Computed values

r2SCAN+rVV10 gives Sr4As2Te (Fd-3m) a Te 5p electron count per atom (filled states) of 5.4 and an occupied Te 5p band center relative to the valence band maximum of -1.49 eV.

r2SCAN+U gives Ba2TaWO6 (Fm-3m) a modulus of rigidity of 96.0 GPa, a modulus of elasticity of 243 GPa, a Poisson's ratio of 0.27, a density of 8.77 g/cm³, an inverse volume compressibility of 173 GPa and a universal anisotropy index A^U of 0.34.

r2SCAN gives Sr3Zn2Ga9 (Immm) a 450 nm reflectance of 64 %, a 550 nm reflectance of 64 %, a 633 nm reflectance of 62 % and a 650 nm reflectance of 61 %.

r2SCAN predicts that RbLiCu2(SO4)2(OH)·H2O (Cm) has a mean atomic volume of 11.8 Å^3/atom.

r2SCAN predicts that Ni3IrGe4 (Pm) has an average atomic basin volume of nickel from Bader analysis of 11.9 Å3, an average atomic basin volume of iridium from Bader analysis of 18.5 Å3 and an average atomic basin volume of germanium from Bader analysis of 14.3 Å3.

r2SCAN predicts that BaCaTa2O7 (Immm) has an elastic constant C44 of 70.3 GPa, an elastic constant C55 of 41.8 GPa and an elastic constant C66 of 81.6 GPa.

r2SCAN + SOC gives LaGa2Br5 (C2/c) a r2SCAN-calculated gap including spin-orbit effects of 2.57 eV.

r2SCAN gives Ba2Ag5Ga5 (Amm2) a perceptual lightness L* of 81, a CIE a* of 2, a CIELAB b* of 1 and a C* (CIELAB color) of 3.

r2SCAN+rVV10 gives Mn(C3H6O)2(SCN)2 (P-1) an absolute value of eQV_zz/h at the manganese nucleus of 64.9 MHz, a Mn NQR frequency ν_NQR (highest line) of 18.9 MHz, an electric field gradient Vzz at O of -17.2 ×10²¹ V/m², a (Vxx − Vyy)/Vzz at the O site of 0.10, an absolute value of eQV_zz/h at the oxygen nucleus of 10.7 MHz and an O NQR frequency ν_NQR (highest line) of 3.19 MHz.

r2SCAN gives Pd4TlSb2As (Imm2) a Bader partial charge averaged over Pd sites of -0.28 e, a Bader partial charge averaged over Tl sites of 0.33 e, a Bader partial charge averaged over Sb sites of 0.42 e and a Bader partial charge averaged over As sites of -0.04 e.

r2SCAN gives YCuSn (P6_3mc) a DOS(EF) of 0.12 per eV per atom.

r2SCAN predicts that ScPd5S (P4/mmm) has an electric field gradient Vzz at Sc of -0.05 ×10²¹ V/m², a (Vxx − Vyy)/Vzz at the Sc site of 0.00, an absolute value of eQV_zz/h at the scandium nucleus of 0.246 MHz, a Sc NQR frequency ν_NQR (highest line) of 0.053 MHz, an electric field gradient Vzz at S of 3.19 ×10²¹ V/m² and a (Vxx − Vyy)/Vzz at the S site of 0.00.

r2SCAN predicts that K2TcF6 (P-3m1) has a Pugh's ductility index (B/G) of 2.02, a longitudinal sound velocity of 3.90 km/s, a transverse sound velocity of 2.13 km/s, an average acoustic velocity of 2.38 km/s, a Debye temperature TD of 288 K and a κL,min of 0.75 W/mK.

r2SCAN gives Sc4PdCu2In (R-3m) a DOS(EF) of 0.74 per eV per atom.

r2SCAN+rVV10 gives Cs2Se2 (Pbam) a m*h,∥c of 0.48 m₀, a hole effective mass along the a axis of 3.0 m₀ and a hole mass along the b-axis of 5.0 m₀.

r2SCAN+U predicts that GeV3O9 (Cc) has a magnetic moment of 0.08 μ_B/atom.

r2SCAN predicts that Mn2Pd3Au4 (C2/m) has a Mn 3d electron count per atom (filled states) of 5.4, a manganese 3d band centre (filled states only, Fermi level at zero) of -3.43 eV, a Pd 4d electron count per atom (filled states) of 9.5, a palladium 4d band centre (filled states only, Fermi level at zero) of -2.64 eV, an Au 5d electron count per atom (filled states) of 9.7 and a gold 5d band centre (filled states only, Fermi level at zero) of -4.58 eV.

HSE06 gives β-KSiH3 (Pnma) a theoretical smallest valence-to-conduction band separation at the same k-point of 3.24 eV and a theoretical Eg (with SOC) of 3.24 eV.

r2SCAN+rVV10 gives Sn2Sb2Te5 (P-3m1) an elastic constant C11 of 69.8 GPa, an elastic constant C12 of 24.9 GPa, an elastic constant C13 of 20.0 GPa, an elastic constant C33 of 33.8 GPa, an elastic constant C44 of 21.4 GPa and an elastic constant C14 of -11.0 GPa.

r2SCAN gives Ta3NbRu2 (Cmmm) an absolute value of eQV_zz/h at the ruthenium nucleus of 66.7 MHz and a Ru NQR frequency ν_NQR (highest line) of 20.0 MHz.

r2SCAN predicts that Y12Co6Si (Im-3) has a modulus of rigidity of 33.8 GPa, a modulus of elasticity of 84.7 GPa, a Poisson's ratio of 0.25, a density of 5.36 g/cm³, an inverse volume compressibility of 56.8 GPa and a universal anisotropy index A^U of 0.00.

r2SCAN predicts that Mn2NiIr9 (P4/mmm) has a ρλ product along the least favorable axis of 18.0 ×10⁻¹⁶ Ω m².

r2SCAN gives Sc5Mg2Pd2In (P4/mbm) a PDOS(EF) of scandium 3d orbitals per eV per atom of Sc of 1.03, a PDOS(EF) of palladium 4d orbitals per eV per atom of Pd of 0.055, a PDOS(EF) of indium 5s orbitals per eV per atom of In of 0.009 and a PDOS(EF) of indium 5p orbitals per eV per atom of In of 0.35.

r2SCAN gives BaZr2F10 (C2/c) a Bader partial charge averaged over Ba sites of 1.79 e, a Bader partial charge averaged over Zr sites of 2.88 e and a Bader partial charge averaged over F sites of -0.76 e.

r2SCAN predicts that LaMn4As12 (Im-3) has an As–As nearest-neighbor distance of 2.48 Å, a nearest-neighbour bond length d(Mn–As) of 2.50 Å and a nearest-neighbour bond length d(La–As) of 3.24 Å.

r2SCAN gives TmMn6Sn6 (P6/mmm) a maximum sphere-projected spin moment ms without 4f moments of 3.62 μ_B and an energy difference E_non-AM − EAM between the most stable non-altermagnetic and altermagnetic orders of -86 meV per magnetic atom.

r2SCAN gives SrLa5 (P4/mmm) an imaginary part of the interband dielectric function at 3 eV of 7.6 and an imaginary part of the interband dielectric function at 5 eV of 2.4.

r2SCAN predicts that FeCuZn (Pbcm) has a formation energy per atom of -0.01 eV atom⁻¹.

r2SCAN predicts that RaRu2Xe5F22 (Fmmm) has an electric field gradient Vzz at Ra of 10.1 ×10²¹ V/m², a (Vxx − Vyy)/Vzz at the Ra site of 0.71, an electric field gradient Vzz at Ru of 2.77 ×10²¹ V/m², a (Vxx − Vyy)/Vzz at the Ru site of 0.03, an absolute value of eQV_zz/h at the ruthenium nucleus of 30.9 MHz and a Ru NQR frequency ν_NQR (highest line) of 9.25 MHz.

r2SCAN shifted to the HSE06 gap + SOC gives LiBaBi (P6_3/mmc) an ordinary-ray index of refraction at a wavelength of 589 nm of 3.88 and a refractive index for 589 nm light polarised parallel to the c-axis of 4.39.

r2SCAN predicts that MoNiP (Pnma) has an elastic constant C11 of 376 GPa, an elastic constant C12 of 227 GPa, an elastic constant C13 of 195 GPa, an elastic constant C22 of 285 GPa, an elastic constant C23 of 229 GPa and an elastic constant C33 of 316 GPa.

r2SCAN predicts that BaMg11 (I4_1/amd) has a Mg–Mg nearest-neighbor distance of 3.03 Å and a nearest-neighbour bond length d(Ba–Mg) of 3.89 Å.